We ran r2SCAN on nitrogen at the oxygen position in PbFCl-type yttrium oxychloride (1 in 8) (remark: doubtful) and found that its highest spin moment of any atom is 0.538 Bohr magnetons.
We ran SevenNet-l3i5 (machine-learned potential) on the RuPt(11-20) surface (P-6m2) (8.2 Å film) and found that its E_surf is 1.69 J/m².